DFT results

Task: estimate the r²SCAN+rVV10 result for Sr6P2NCl3 in C2/m.
Answer: mean atomic volume 27.4 Å³ per atom

Task: estimate the DFT (r2SCAN) result for RhAsTe in Pca2_1, No. 29.
Answer: ΔEf -0.55 eV/atom